{"compound": "4H-SiC", "system": "C_Si–P_Si center, 4H polytype, charge 0, spin 1/2, on the quasi-cubic site of Si and the quasi-cubic site of Si, about C1 symmetry, nucleus: Si with 4 C at 1.88 to 1.93 Å, 3.03 Å from the atom with the most spin", "method": "DD-PBE0 on HSE06 geometries", "remark": "this charge is never the stable one; the isotropic part lacks core polarization", "A_iso(²⁹Si) [MHz]": -23.4, "axial spin-dipolar term b of the ²⁹Si A-tensor (A∥ = a_iso + 2b) [MHz]": -1.61}
{"compound": "Si-I", "system": "Bi_Si–Te_Si center, charge 0, spin 1/2, about C3v symmetry, nucleus: Si with 3 Si at 2.33 to 2.34 Å and 1 Te at 2.58 Å, with the most spin, mean of 3 alike", "method": "r2SCAN on HSE06 geometries", "remark": "probably depends on the cell's size; the isotropic part lacks core polarization", "A_iso(²⁹Si) [MHz]": -18.4, "axial spin-dipolar term b of the ²⁹Si A-tensor (A∥ = a_iso + 2b) [MHz]": -10.4}
{"compound": "beta-Si3N4", "system": "Hf_Si–O_N center, charge 0, spin 1/2, on the N site with 3 Si at a mean 1.73 Å, about Cs symmetry, nucleus: Si with 1 O at 1.70 Å and 3 N at 1.70 to 1.71 Å, 3.29 Å from the atom with the most spin", "method": "PBEsol on HSE06 geometries", "remark": "this charge is never the stable one; the isotropic part lacks core polarization", "A_iso(²⁹Si) [MHz]": -11.2, "axial spin-dipolar term b of the ²⁹Si A-tensor (A∥ = a_iso + 2b) [MHz]": -1.16}
{"compound": "HfSiO4", "space_group": "I41/amd", "system": "Ti_Hf–V_O center, charge +1, spin 1/2, about Cs symmetry, nucleus: Si with 4 O at 1.62 to 1.63 Å, 3.46 Å from the atom with the most spin", "method": "DFT-HSE06", "remark": "the isotropic part lacks core polarization", "A_iso(²⁹Si) [MHz]": -5.56, "axial spin-dipolar term b of the ²⁹Si A-tensor (A∥ = a_iso + 2b) [MHz]": -0.68}